According to r2SCAN+rVV10//rev-vdW-DF2, the reaction Pt(CH3)2(CO)2* → Pt(CH3)2(CO)* + CO* on Si-terminated PtSi(011) (axes b < a < c) precovered with 5.7 I per nm² (in-plane cell area 1.58 nm²) (remark: the same calculation in rev-vdW-DF2 missed its lab check on clean surfaces' barriers; the barrier may be too high, as the path starts above the reactants' lowest state; no saddle was found on the path; it binds differently on the clean surface) has a change in peak energy of the proposed reaction pathway from the clean surface, both referenced to the gas phase of 1.70 eV.